Calculated properties

orthorhombic AlZnAg (Ama2, No. 40)
functional: DFT-r2SCAN
total magnetic moment per atom: 0.00 μB per atom

monoclinic Sn2Cu2Sr (C2/m, No. 12)
functional: DFT-r2SCAN
total magnetic moment per atom: 0.00 μB per atom

LaNiSnH2 (P63/mmc)
functional: DFT-r2SCAN
total magnetic moment per atom: 0.00 μB per atom

LiAlB2 (R-3m)
functional: DFT-r2SCAN
total magnetic moment per atom: 0.00 μB per atom

rhombohedral Co2Li3Ge2 (R-3m, No. 166)
functional: DFT-r2SCAN
total magnetic moment per atom: 0.00 μB per atom

YAB (yttrium aluminium borate)
functional: r²SCAN+rVV10
total magnetic moment per atom: 0.00 μB per atom

tetragonal ZrHf2Sb (I-4, No. 82)
functional: DFT-r2SCAN
total magnetic moment per atom: 0.00 μB per atom

tetragonal Cs3Te (I-42m, No. 121)
functional: r²SCAN+rVV10
total magnetic moment per atom: 0.12 μB per atom

Tb2MnN3 (Immm)
functional: DFT-r2SCAN
remark: 4f moments left out
total magnetic moment per atom: 0.00 μB per atom

trigonal Cd2NaSbTe (P-3m1, No. 164)
functional: DFT-r2SCAN
total magnetic moment per atom: 0.00 μB per atom

hexagonal TlSbSe2 (P63mc, No. 186)
functional: r²SCAN+rVV10
total magnetic moment per atom: 0.00 μB per atom

tetragonal AlNaTe2 (I4/mcm, No. 140)
functional: DFT-r2SCAN
total magnetic moment per atom: 0.00 μB per atom

tetragonal YAgTe2 (P-421m, No. 113)
functional: DFT-r2SCAN
total magnetic moment per atom: 0.00 μB per atom

Hf3Ni3Sb4 (I-43d)
functional: r²SCAN+rVV10
total magnetic moment per atom: 0.00 μB per atom

cubic InHgTi6 (Pm-3, No. 200)
functional: DFT-r2SCAN
total magnetic moment per atom: 0.00 μB per atom

tetragonal HgLi2O2 (I4/mmm, No. 139)
functional: r²SCAN+rVV10
total magnetic moment per atom: 0.00 μB per atom